a single Ru adatom on the Mo_0.75Pb_0.25 top layer of Mo(110) was studied in transition-state theory on RPBE with r2SCAN+rVV10's prefactor (remark: not checked against measurements; the adatom is metastable, as it's lower once it enters or rearranges the surface; the added element's arrangement is assumed), where its rate per path of hopping in the easiest direction (25 °C) equals 1.1e-08 s⁻¹, its rate per path of hopping in the easiest direction (100 °C) equals 0.00012 s⁻¹, its rate per path of hopping in the easiest direction (250 °C) equals 4.6 s⁻¹ and its rate per path of hopping in the easiest direction (400 °C) equals 1600 s⁻¹.
Within transition-state theory on RPBE with r2SCAN+rVV10's prefactor, a single O adatom on Cu(100) (remark: the same calculation in r2SCAN+rVV10 missed its lab check on barriers) is found to have a rate per path of hopping in the easiest direction (25 °C) of 61 s⁻¹, a rate per path of hopping in the easiest direction (100 °C) of 9700 s⁻¹, a rate per path of hopping in the easiest direction (250 °C) of 3.1e+06 s⁻¹ and a rate per path of hopping in the easiest direction (400 °C) of 7.6e+07 s⁻¹.
Within transition-state theory on r2SCAN+rVV10 with RPBE's prefactor, a single Ru adatom on the Co_0.75Ga_0.25 top layer of Co(0001) (remark: not checked against measurements; the added element's arrangement is assumed) is found to have a rate per path of hopping in the easiest direction (25 °C) of 13 s⁻¹, a rate per path of hopping in the easiest direction (100 °C) of 2200 s⁻¹, a rate per path of hopping in the easiest direction (250 °C) of 750000 s⁻¹ and a rate per path of hopping in the easiest direction (400 °C) of 1.9e+07 s⁻¹.
Within transition-state theory on RPBE with r2SCAN+rVV10's prefactor, one adsorbed Cl atom on an Pt(111) substrate (remark: the same calculation in r2SCAN+rVV10 missed its lab check on barriers) is found to have a rate per path of hopping in the easiest direction (25 °C) of 1.8e+10 s⁻¹, a rate per path of hopping in the easiest direction (100 °C) of 6.4e+10 s⁻¹ and a rate per path of hopping in the easiest direction (250 °C) of 2.7e+11 s⁻¹.
a single Ag adatom on monolayer WSe2 was studied in transition-state theory on rev-vdW-DF2 with r2SCAN+rVV10's prefactor (remark: the same calculation in r2SCAN+rVV10 missed its lab check on barriers; only a scale, as the barrier is under 3 kT), where its rate per path of hopping in the easiest direction (25 °C) equals 9.2e+10 s⁻¹, its rate per path of hopping in the easiest direction (100 °C) equals 1.4e+11 s⁻¹, its rate per path of hopping in the easiest direction (250 °C) equals 2.4e+11 s⁻¹ and its rate per path of hopping in the easiest direction (400 °C) equals 3.2e+11 s⁻¹.
Within transition-state theory on RPBE with PBEsol's prefactor, a single Cu adatom on one layer of pseudomorphic Co on Ru(0001) (remark: not checked against measurements; the program warned about an electronic state; the added element's arrangement is assumed) is found to have a rate per path of hopping in the easiest direction (25 °C) of 1.1e+11 s⁻¹.
Within transition-state theory on RPBE with rev-vdW-DF2's prefactor, a single Cu adatom on bare cubic TaN(100), distorted (remark: the same calculation in r2SCAN+rVV10 missed its lab check on barriers; a soft, vacancy-free slab, unlike the real crystal; only a scale, as the barrier is under 3 kT) is found to have a rate per path of hopping in the easiest direction (25 °C) of 9.2e+10 s⁻¹, a rate per path of hopping in the easiest direction (100 °C) of 1.6e+11 s⁻¹, a rate per path of hopping in the easiest direction (250 °C) of 3e+11 s⁻¹ and a rate per path of hopping in the easiest direction (400 °C) of 4.3e+11 s⁻¹.
a single Cu adatom on Rh(111) was studied in transition-state theory on r2SCAN+rVV10 with PBEsol's prefactor (remark: this method missed its lab check on barriers; the slab's magnetism may be an artefact; only a scale, as the barrier is under 3 kT), where its rate per path of hopping in the easiest direction (250 °C) equals 1.4e+11 s⁻¹ and its rate per path of hopping in the easiest direction (400 °C) equals 2.5e+11 s⁻¹.
a single Mo adatom on the W_0.75Au_0.25 top layer of W(110) was studied in transition-state theory on r2SCAN+rVV10 (remark: not checked against measurements; the added element's arrangement is assumed), where its rate per path of hopping in the easiest direction (25 °C) equals 1.4e-15 s⁻¹, its rate per path of hopping in the easiest direction (100 °C) equals 5e-10 s⁻¹, its rate per path of hopping in the easiest direction (250 °C) equals 0.0011 s⁻¹ and its rate per path of hopping in the easiest direction (400 °C) equals 3.4 s⁻¹.
C/MgO(100) (single adatom, bare surface) was studied in transition-state theory on HSE06//r2SCAN+rVV10 with r2SCAN+rVV10's prefactor (remark: the same calculation in r2SCAN+rVV10 missed its lab check on barriers; assumes that the spin changes freely along the path), where its rate per path of hopping in the easiest direction (25 °C) equals 2.5e-13 s⁻¹, its rate per path of hopping in the easiest direction (100 °C) equals 2.6e-08 s⁻¹, its rate per path of hopping in the easiest direction (250 °C) equals 0.014 s⁻¹ and its rate per path of hopping in the easiest direction (400 °C) equals 21 s⁻¹.
an isolated Al adatom on Al(111) with 0.25 ML of Zn substituted into the surface layer was studied in transition-state theory on RPBE with r2SCAN+rVV10's prefactor (remark: not checked against measurements; a lower route may have been missed; the added element's arrangement is assumed), where its rate per path of hopping in the easiest direction (25 °C) equals 6.4e+09 s⁻¹, its rate per path of hopping in the easiest direction (100 °C) equals 2.3e+10 s⁻¹ and its rate per path of hopping in the easiest direction (250 °C) equals 9.9e+10 s⁻¹.
Within transition-state theory on PBEsol, a lone nitrogen adatom on the graphene surface (remark: the same calculation in r2SCAN+rVV10 missed its lab check on barriers; the prefactor is assumed, and may be tenfold off) is found to have a rate per path of hopping in the easiest direction (25 °C) of 1.1e-05 s⁻¹, a rate per path of hopping in the easiest direction (100 °C) of 0.051 s⁻¹, a rate per path of hopping in the easiest direction (250 °C) of 840 s⁻¹ and a rate per path of hopping in the easiest direction (400 °C) of 190000 s⁻¹.
Within transition-state theory on rev-vdW-DF2, a single iron adatom on the hydrogen-terminated (111) surface of silicon (one hydrogen atom per top-layer atom) (remark: the same calculation in r2SCAN+rVV10 missed its lab check on barriers; the adatom is metastable, as it's lower once it enters or rearranges the surface; it lies within the top layers, so is no ordinary adatom; the prefactor is assumed, and may be tenfold off) is found to have a rate per path of hopping in the easiest direction (25 °C) of 0.023 s⁻¹, a rate per path of hopping in the easiest direction (100 °C) of 23 s⁻¹, a rate per path of hopping in the easiest direction (250 °C) of 65000 s⁻¹ and a rate per path of hopping in the easiest direction (400 °C) of 5.7e+06 s⁻¹.
Within transition-state theory on r2SCAN+rVV10, one adsorbed Si atom on an Ag(111) substrate (remark: this method missed its lab check on barriers; only a scale, as the barrier is under 3 kT) is found to have a rate per path of hopping in the easiest direction (100 °C) of 2.6e+11 s⁻¹, a rate per path of hopping in the easiest direction (250 °C) of 5.5e+11 s⁻¹ and a rate per path of hopping in the easiest direction (400 °C) of 8.3e+11 s⁻¹.
Within transition-state theory on RPBE with rev-vdW-DF2's prefactor, Al adatom on bare TiN(111), Ti-terminated (remark: the same calculation in r2SCAN+rVV10 missed its lab check on barriers; the program warned about an electronic state; the slab's magnetism may be an artefact) is found to have a rate per path of hopping in the easiest direction (25 °C) of 6.5e+09 s⁻¹, a rate per path of hopping in the easiest direction (100 °C) of 2.4e+10 s⁻¹ and a rate per path of hopping in the easiest direction (250 °C) of 1e+11 s⁻¹.
a single Ru adatom on the Ta_0.75Cu_0.25 top layer of Ta(110) was studied in transition-state theory on r2SCAN+rVV10 (remark: not checked against measurements; the added element's arrangement is assumed), where its rate per path of hopping in the easiest direction (25 °C) equals 1.1e-06 s⁻¹, its rate per path of hopping in the easiest direction (100 °C) equals 0.0056 s⁻¹, its rate per path of hopping in the easiest direction (250 °C) equals 96 s⁻¹ and its rate per path of hopping in the easiest direction (400 °C) equals 21000 s⁻¹.
Mo/NiAl(110) (single adatom, bare surface) was studied in transition-state theory on RPBE with r2SCAN+rVV10's prefactor (remark: the same calculation in r2SCAN+rVV10 missed its lab check on barriers; functionals disagree on its spin), where its rate per path of hopping in the easiest direction (25 °C) equals 170000 s⁻¹, its rate per path of hopping in the easiest direction (100 °C) equals 4.7e+06 s⁻¹, its rate per path of hopping in the easiest direction (250 °C) equals 2e+08 s⁻¹ and its rate per path of hopping in the easiest direction (400 °C) equals 1.6e+09 s⁻¹.
the Cu monomer on monolayer MoSe2 was studied in transition-state theory on r2SCAN+rVV10 (remark: this method missed its lab check on barriers), where its rate per path of hopping in the easiest direction (25 °C) equals 1.5e+07 s⁻¹, its rate per path of hopping in the easiest direction (100 °C) equals 1.9e+08 s⁻¹, its rate per path of hopping in the easiest direction (250 °C) equals 3.6e+09 s⁻¹ and its rate per path of hopping in the easiest direction (400 °C) equals 1.8e+10 s⁻¹.
Within transition-state theory on RPBE with r2SCAN+rVV10's prefactor, Cu/TaC(100) (single adatom, bare surface) (remark: the same calculation in r2SCAN+rVV10 missed its lab check on barriers) is found to have a rate per path of hopping in the easiest direction (25 °C) of 2.3e+10 s⁻¹ and a rate per path of hopping in the easiest direction (100 °C) of 5.5e+10 s⁻¹.
Within transition-state theory on rev-vdW-DF2, a lone silver adatom on otherwise adsorbate-free β-Mo2N(001) (remark: the same calculation in r2SCAN+rVV10 missed its lab check on barriers) is found to have a rate per path of hopping in the easiest direction (25 °C) of 0.19 s⁻¹, a rate per path of hopping in the easiest direction (100 °C) of 96 s⁻¹, a rate per path of hopping in the easiest direction (250 °C) of 120000 s⁻¹ and a rate per path of hopping in the easiest direction (400 °C) of 6.2e+06 s⁻¹.
a single F adatom on Ti(0001) was studied in transition-state theory on r2SCAN+rVV10 with PBEsol's prefactor (remark: this method missed its lab check on barriers), where its rate per path of hopping in the easiest direction (25 °C) equals 140000 s⁻¹, its rate per path of hopping in the easiest direction (100 °C) equals 4.7e+06 s⁻¹, its rate per path of hopping in the easiest direction (250 °C) equals 2.6e+08 s⁻¹ and its rate per path of hopping in the easiest direction (400 °C) equals 2.4e+09 s⁻¹.
the Ge monomer on monolayer MoS2 was studied in transition-state theory on r2SCAN+rVV10 (remark: this method missed its lab check on barriers; functionals disagree on its spin), where its rate per path of hopping in the easiest direction (25 °C) equals 4e+07 s⁻¹, its rate per path of hopping in the easiest direction (100 °C) equals 2.8e+08 s⁻¹, its rate per path of hopping in the easiest direction (250 °C) equals 2.6e+09 s⁻¹ and its rate per path of hopping in the easiest direction (400 °C) equals 8.8e+09 s⁻¹.
Within transition-state theory on PBEsol with r2SCAN+rVV10's prefactor, a single Mo adatom on one layer of pseudomorphic Rh on Ir(111) (remark: not checked against measurements; the added element's arrangement is assumed) is found to have a rate per path of hopping in the easiest direction (25 °C) of 10000 s⁻¹, a rate per path of hopping in the easiest direction (100 °C) of 520000 s⁻¹, a rate per path of hopping in the easiest direction (250 °C) of 4.7e+07 s⁻¹ and a rate per path of hopping in the easiest direction (400 °C) of 5.7e+08 s⁻¹.